With rev-vdW-DF2, we obtain for the reaction CH3C(C)CHC(CH3)CHO* + O* → CH3C(C)CHC(CH3)CO* + OH* on Ru(0001) (remark: this method missed its lab check; a lower path, on which other bonds change too, may exist) an activation barrier from the separately adsorbed reactants of 1.56 eV.
With RPBE//rev-vdW-DF2, we obtain for the reaction ZnF* + H* → Zn* + HF* on Mo(110) (remark: probably too high; only an estimate, as no saddle converged) an activation barrier from the separately adsorbed reactants of 1.22 eV.